Computed values

At the DFT-r2SCAN level, tetragonal YPd₅Se [P4/mmm] (remark: doubtful) shows a refractive index at a wavelength of 589 nm of 2.855 and an extinction coefficient k at 589 nm of 2.980.
According to SCAN, Hf4CdC2As [P-6m2] (remark: doubtful) has a refractive index at a wavelength of 589 nm of 2.927.
According to rev-vdW-DF2, orthorhombic ZrS₅ [Cmcm] has a refractive index at a wavelength of 589 nm of 3.354, a refractive index at a wavelength of 193 nm of 1.657 and an extinction coefficient k at 193 nm of 1.825.
At the DFT-r2SCAN level, MoCl3 [Pm-3m] (at 1.5 GPa) shows a refractive index at a wavelength of 589 nm of 0.314 and a refractive index at a wavelength of 193 nm of 1.864.
According to DFT-r2SCAN, cubic Zr₄B₃C [Pm3̄m] (remark: doubtful: two programs disagree under PBEsol) has a refractive index at a wavelength of 589 nm of 1.990, an extinction coefficient k at 589 nm of 2.548 and a refractive index at a wavelength of 193 nm of 1.702.
According to DFT-r2SCAN, tetragonal Ta₂TiWCo₈ [P4̄m2] has a refractive index at a wavelength of 589 nm of 3.273 and a refractive index at a wavelength of 193 nm of 1.231.
According to DFT-r2SCAN, rhombohedral Ta₃W₅ [R32] (remark: doubtful: two programs disagree under PBEsol) has a refractive index at a wavelength of 589 nm of 3.905 and an extinction coefficient k at 589 nm of 4.103.